{"compound": "intergranular diffusion of ruthenium along the Σ3(112)[1-10] symmetrical tilt boundary of bcc molybdenum", "method": "RPBE", "remark": "the same calculation in r2SCAN missed its lab check", "energy barrier for migration along [1-10] of the pair formed by Ru on a Mo site and a Mo vacancy [eV]": 1.28, "energy barrier for migration along [11-1] of the pair formed by Ru on a Mo site and a Mo vacancy [eV]": 1.31}